First-principles data

[DFT-HSE06] Ba2LaTaO6 [P21]: formation enthalpy = -3.12 eV per atom
[r2SCAN+U] Li₄Fe₅P₆O₂₄ [Pc]: formation enthalpy = -2.32 eV per atom
[DFT-r2SCAN] Cs2PtP6 [P-31m]: formation enthalpy = -0.46 eV per atom
[DFT-r2SCAN] NiCNCl [Cmce]: formation enthalpy = -0.13 eV per atom